crystal & symmetry & system & functional & result \\
\hline
PdNiSn2 & P4mm & - & PBEsol+DMFT & largest screened d-shell local moment in the paramagnetic phase 0.033 μB; largest instantaneous d-shell magnetic moment 0.952 μB; quasiparticle mass enhancement factor m*/m$_b$ 1.141 \\
L10 NiPt & P4/mmm & As substituting for Ni, 25% As & PBEsol+DMFT & largest screened d-shell local moment in the paramagnetic phase 0.392 μB; largest instantaneous d-shell magnetic moment 1.050 μB \\
hexagonal FePt$_3$ & P6$_3$/mmc & - & PBEsol+DMFT & largest screened d-shell local moment in the paramagnetic phase 2.891 μB; largest instantaneous d-shell magnetic moment 3.036 μB \\
monoclinic Rh$_3$Co$_5$ & P2/m & - & PBEsol+DMFT & largest screened d-shell local moment in the paramagnetic phase 1.029 μB; largest instantaneous d-shell magnetic moment 1.726 μB; quasiparticle mass enhancement factor m*/m$_b$ 2.325 \\